Simulation summary

C<sub>12</sub>H<sub>12</sub>Br<sub>2</sub>CdN<sub>4</sub>O<sub>6</sub> (Fdd2, No. 43); r2SCAN+SOC; r2SCAN-calculated gap including spin-orbit effects: 2.13 eV
ordered Hf<sub>0.5</sub>Zr<sub>0.5</sub>N (P4/mmm, No. 123); r2SCAN; average volume per atom: 12 A^3/atom
MgCuSi2As4 (I-4); r2SCAN; EFG asymmetry parameter η at the As site: 0.87; magnitude of the As quadrupole coupling constant: 109 MHz; highest As NQR frequency: 60.8 MHz
La4Ru2Zn (R-3m); r2SCAN; avg. Im ε<sub>inter</sub> for λ from 800 to 2500 nm: 36
CoO<sub>8</sub>V<sub>3</sub> (P1, No. 1); r2SCAN+U; electric field gradient V<sub>zz</sub> at Co: -8.17 ×10²¹ V/m²; EFG asymmetry parameter η at the Co site: 0.09; magnitude of the Co quadrupole coupling constant: 82.9 MHz; highest Co NQR frequency: 17.8 MHz
CInLa<sub>2</sub>Y (P4/mmm, No. 123); r2SCAN; reflectivity for light of wavelength 450 nm: 46 %; reflectivity for light of wavelength 550 nm: 51 %; reflectivity for light of wavelength 633 nm: 48 %; reflectivity for light of wavelength 650 nm: 48 %
Sc3Cu3GeSi2 (P-62m); r2SCAN; magnitude of the Cu quadrupole coupling constant: 5.33 MHz; highest Cu NQR frequency: 2.67 MHz; electric field gradient V<sub>zz</sub> at Ge: 0.88 ×10²¹ V/m²; EFG asymmetry parameter η at the Ge site: 0.00; magnitude of the Ge quadrupole coupling constant: 4.17 MHz; highest Ge NQR frequency: 0.696 MHz
F<sub>6</sub>LiNaPb (P-31c, No. 163); r2SCAN; energy separation ΔE to the next valence band: 0.00 eV
LiNaO<sub>4</sub>Tc (Cmcm, No. 63); HSE06; computed band gap: 2.0 eV
Ga<sub>3</sub>Ge<sub>2</sub>PtSc<sub>3</sub> (P-62m, No. 189); r2SCAN; magnitude of the Ga quadrupole coupling constant: 25.5 MHz; highest Ga NQR frequency: 12.9 MHz; electric field gradient V<sub>zz</sub> at Ge: -9.86 ×10²¹ V/m²; EFG asymmetry parameter η at the Ge site: 0.00; magnitude of the Ge quadrupole coupling constant: 46.7 MHz; highest Ge NQR frequency: 7.79 MHz
Co<sub>4</sub>Ir<sub>2</sub>Rh<sub>3</sub> (C2/m, No. 12); r2SCAN; first-neighbor distance r(Co–Rh): 2.51 Å; first-neighbor distance r(Co–Ir): 2.61 Å
CoGa<sub>2</sub>Ru (P4/mmm, No. 123), Ru-99 Mossbauer data; r2SCAN; δ(Ru) relative to metallic Ru: -0.56 mm/s; quadrupole coupling eQV_zz at the Ru site: -0.14 mm/s; electric field gradient V<sub>zz</sub> at Ru: -1.79 ×10²¹ V/m²; EFG asymmetry parameter η at the Ru site: 0.63